First-principles data

When Li1 Se4 Tm1 Zr1 in P4122, No. 91 is calculated with r2SCAN+rVV10 (remark: 4f moments left out), the net spin moment is 0.00 μB per atom.
When O4 Pb1 Zr1 in P2/c, No. 13 is calculated with DFT-r2SCAN, the net spin moment is 0.00 μB per atom.